First-principles data

formula	symmetry	case	theory	remark	defect formation energy [eV]
SnGe2Si4	Imm2, orthorhombic	Si_Ge^{×} (next to 2 Ge and 2 Sn), 28-atom supercell, referenced to the pure elements	MACE-MPA-0 (machine-learned potential)	-	0.09
In4TeS3	Pm	neutral S vacancy (site 2 of 3), 32-atom cell, from the pure elements	TM	doubtful: it includes the strain energy of another functional's geometry	2.62
Mg5Au4Ge	P4/mmm	neutral Mg vacancy (site 2 of 3), 40-atom cell, from the pure elements	BEEF-vdW	doubtful: it includes the strain energy of another functional's geometry	1.27
Hf7TaC6N2	Cm, monoclinic	V_Hf^{×} (site 7 of 7), 48-atom supercell, referenced to the pure elements	r²SCAN-L	doubtful: it includes the strain energy of another functional's geometry	6.70
Rb2MgZnF6	P4/mmm, tetragonal	Mg_i^{×}, 30-atom supercell, referenced to the pure elements	DFT-LDA	doubtful: it includes the strain energy of another functional's geometry	0.58
Ag3GaAl2	Pmmn	neutral Al vacancy, 24-atom cell, from the pure elements	mBEEF	doubtful: it includes the strain energy of another functional's geometry	0.76
CrRh4Ga3	R-3m	neutral Rh vacancy (14-fold site), 32-atom cell, from the pure elements	PET-OMat-S (machine-learned potential)	-	1.48
NiCu3	I4/mmm, tetragonal	V_Ni^{×}, 32-atom simulation cell, Cu-rich chemical potentials	vdW-DF2	doubtful: it includes the strain energy of another functional's geometry	0.39
TaFe2Ni9	P4/mmm, tetragonal	V_Fe^{×}, 48-atom supercell, referenced to the pure elements	N12	doubtful: it includes the strain energy of another functional's geometry	1.56
MgFe6Ge6	P6/mmm, hexagonal	V_Ge^{×} (site 2 of 3), 39-atom supercell, referenced to the pure elements	DFT-LDA	doubtful: it includes the strain energy of another functional's geometry	2.29
Y2CS	R-3m, rhombohedral	V_C^{×}, 28-atom supercell, referenced to the pure elements	DFT (PBEsol)	-	0.50
Ca2Pt3AlGe4	P-4m2, tetragonal	V_Ca^{×}, 30-atom supercell, referenced to the pure elements	DFT-LDA	doubtful: it includes the strain energy of another functional's geometry	4.18
Ga4Al2As5Sb	P1, triclinic	Al_Ga^{×} (site 2 of 4), 24-atom supercell, referenced to the pure elements	r2SCAN meta-GGA	-	-0.35
Hf3Zr4TiN8	Cm, monoclinic	V_Hf^{×} (site 3 of 3), 48-atom supercell, referenced to the pure elements	r2SCAN meta-GGA	-	1.99
TiFe2Ir	F-43m, cubic	V_Fe^{×} (next to 4 Fe and 4 Ti), 32-atom supercell, referenced to the pure elements	r2SCAN meta-GGA	doubtful: it includes the strain energy of another functional's geometry	1.07
RbK3Na2As2	P3m1	neutral Na vacancy (site 2 of 2), 32-atom cell, from the pure elements	HSE06 hybrid DFT	doubtful: it includes the strain energy of another functional's geometry	1.42